DFT-PBEsol predicts that W substituting for Si at the Σ11 (113)[1-10] symmetric tilt grain boundary in fluorite NiSi2 (one solute atom per 0.72 nm²) (remark: not checked against measurements) has a segregation energy from its most stable form, off the lattice sites beside an empty Si site, in bulk NiSi2 (negative if bound) (most stable site) of -0.83 eV. r2SCAN + harmonic transition-state theory predicts that migration of the S interstitial in ZrSi2 (Cmcm) (in its stable configuration S displaces Si and occupies its site, along [100], where diffusion is fastest) (remark: not checked against measurements; one saddle of the network is mostly a move of host atoms, with an assumed prefactor; most of the impurity would be trapped at vacancies, so a measured diffusivity would be lower) has a log₁₀ D (D in m²/s) at 100 °C of -21.5, a log₁₀ D (D in m²/s) at 400 °C of -15.0, a log₁₀ D (D in m²/s) at 800 °C of -12.0, an effective activation energy of diffusivity, −k_B d(ln D)/d(1/T), at 400 °C of 1.07 eV and a base-10 logarithm of the Arrhenius prefactor for diffusion in m²/s at 400 °C of -7.0. r2SCAN+rVV10 gives α-quartz SiO2(10-10) with 7.6 vicinal silanols per nm², after replacing 0.8 OH per nm² by F (1.31 nm^2 surface supercell) (remark: from a provisional projection) an avg. ICOHP (Si–O back bonds, intact), before modification, surface Si binding 1 added F of -9.13 eV and a mean ICOHP of remaining silicon–oxygen back bonds after the modification at surface Si attached to 1 added F of -9.33 eV. rev-vdW-DF2 predicts that BH3* → BH2* + H* on Mo(321) already carrying 6.3 × 10¹⁴ I adatoms/cm² (cell cross-section 1.11 nm^2) (remark: this method missed its lab check on clean surfaces' barriers) has an activation barrier relative to the adsorbed reactant of 0.16 eV, an activation barrier for the back reaction starting from separately adsorbed products of 0.72 eV and a ΔE_TS relative to the clean surface (gas-phase reference for both) of 0.79 eV. optB88-vdW on rev-vdW-DF2 geometries predicts that an ordered monolayer of the sulfonic acid C12H26O3S (R-SO3H → RSO3* + H*, R = dodecyl, H* on a surface anion) on bare tetragonal SrTiO3(001), SrO-ended (remark: this kind of calculation missed its lab check) has a coverage Γ of lowest E per molecule (tested at 2.2, 3.3 and 4.95) of 3.30 molecules/nm². DFT-HSE06 gives a nearest-neighbor H_i–Sc_Si pair in 4H-SiC (P63mc) (ground-state structure at each charge state q) (remark: not checked against measurements) a lowest diagonal component of the elastic dipole tensor in its principal axes, for charge state -2 and a Fermi level at the valence band edge (positive if it swells the crystal) of 16.7 eV, a middle eigenvalue of the elastic dipole tensor, charge state -2, E_F at the valence band maximum (positive for lattice expansion) of 17.3 eV and a largest elastic dipole eigenvalue at charge -2, Fermi energy at the valence-band maximum (positive if the lattice expands) of 20.6 eV. DFT-r2SCAN predicts that a nearest-neighbor V_N–Ca_Al pair in wurtzite AlN (charge +2, atom: N with 3 Al at 1.83 to 1.84 Å and 1 Ca at 2.21 Å, 2.2 Å from the defect) has a ground-state partial charge on nitrogen from Bader analysis of -2.29 e and a Bader charge difference Δq of N (defective minus pristine crystal) of 0.11 e. r2SCAN+rVV10 predicts that europium-doped ZrO2, monoclinic P21/c polymorph, 6.25% cation-site substitution, 1.56% of O sites vacant as compensation (cell and ions relaxed to zero stress, single Zr30Eu2O63 SQS cell) (remark: not checked against measurements) has a Hill-averaged bulk modulus of 178 GPa and a shear modulus (Voigt–Reuss–Hill average) of 85 GPa. HSE06 on r2SCAN+rVV10 geometries gives a free-standing (011) film of 8 cation layers cut from polar orthorhombic (Pca21) HfO2 (polar axis c, with 1 × (NH2⁻ added on the positive face and H⁺ added on the negative face) per 37 Å² cell) (remark: not checked against measurements; the bare film is only metastable; sensitive to the arrangement of H) an ionization potential change ΔI compared with the bare slab (bulk valence band top to vacuum level, both faces averaged) of 0.36 eV. LAK on r2SCAN+rVV10 geometries predicts that substitutionally doped 2H-MoSe2 (P63/mmc, Sb on Se, site fraction 6.25%, N_Sb = 2.0×10²¹ cm⁻³) (neutral dopants periodically arranged in the layered bulk, cell fixed to the undoped r2SCAN+rVV10 one, spin-orbit interaction omitted) (remark: not checked against measurements) has a total spin moment per impurity of 0.79 μB, a magnetic moment of the antimony atom of 0.11 μB and a magnetic moment on the atoms neighboring Sb of 0.30 μB. HSE06 ΔSCF on r2SCAN geometries predicts that an In atom (neighbours O at 2.05, 2.08, 2.16, 2.22 and 2.22 Å; nearest metal Zn at 2.97 Å; 2.37 Å from the defect) at an O vacancy (charge +2; the missing O was bonded to 1 In and 3 Zn; nearest metals Zn at 2.2 Å, Zn at 2.2 Å, Zn at 2.3 Å, In at 2.4 Å and Zn at 3.0 Å) in amorphous indium gallium zinc oxide with an atomic ratio of In:Ga:Zn = 1:3:6 (remark: not checked against measurements; a learned potential made the glass; includes a lasting rearrangement of the glass; without the cell's charged background, about 0.2 eV higher per unit of positive charge) has a XPS chemical shift ΔE_b of the In 3d level relative to its mean in the defect-free film of 0.17 eV. DFT-r2SCAN gives an O atom (bonded to 3 In; 3.08 Å from the defect) at an O vacancy holding two H (charge +2; as one H on metal and a hydroxyl; the missing O was bonded to 2 In and 2 Zn; nearest metals In at 1.9 Å, Zn at 2.1 Å, Zn at 2.2 Å, In at 2.6 Å and Zn at 3.7 Å) in amorphous indium gallium zinc oxide with an atomic ratio of In:Ga:Zn = 5:1:3 (remark: such values missed their lab check; a learned potential made the glass) a ¹⁷O QCC (C_Q) of 5.14 MHz and an EFG asymmetry parameter η of 0.30. DFT-HSE06 gives a nearest-neighbor H_i–B_Ga pair in zinc-blende GaAs (F-43m) (charge 0, spin 1/2, about C3v symmetry, nucleus: H with 1 B at 1.23 Å, part of the defect, 2.02 Å from the atom with the most spin) a ¹H HFC A_xx (principal value of smallest magnitude) of 17.3 MHz, a ¹H A-tensor principal component of second-largest magnitude of 17.3 MHz and a strongest principal component of the ¹H hyperfine interaction of 81.1 MHz. LAK on r2SCAN geometries gives an O atom (bonded to 2 In and 1 Ga; 2.67 Å from the defect) at interstitial H (charge -1; as a hydroxyl; nearest metals Ga at 2.5 Å, In at 2.6 Å, In at 2.7 Å, In at 3.0 Å and In at 3.2 Å) in amorphous indium gallium zinc oxide with an atomic ratio of In:Ga:Zn = 2:3:1 (remark: such values missed their lab check; a learned potential made the glass; it may ionize in a larger cell; metals trap two of the electrons, and in HSE06 such forms are almost never as stable as charge +1) a ¹⁷O QCC (C_Q) of 4.24 MHz. ωB97X-D3(BJ) gives gaseous Zr(CH3CH(CH3)O)Cl3 a μ_tot of 4.06 D. transition-state theory with Eckart tunneling on PBE0-D3(BJ)//ωB97X-D3(BJ) gives the gas-phase ligand exchange ScCl3 + Si(CH3)3(N(CH3)2) → Sc(N(CH3)2)Cl2 + SiCl(CH3)3 (remark: not checked against measurements; overstated, as the saddle lies below the reactants; the pair may be trapped as a complex) a base-10 logarithm of the limiting high-pressure rate constant k_∞ in cm³ molecule⁻¹ s⁻¹ at 100 °C of -17.4, a base-10 logarithm of the limiting high-pressure rate constant k_∞ in cm³ molecule⁻¹ s⁻¹ at 200 °C of -17.1, a base-10 logarithm of the limiting high-pressure rate constant k_∞ in cm³ molecule⁻¹ s⁻¹ at 300 °C of -16.9 and a base-10 logarithm of the limiting high-pressure rate constant k_∞ in cm³ molecule⁻¹ s⁻¹ at 400 °C of -16.8.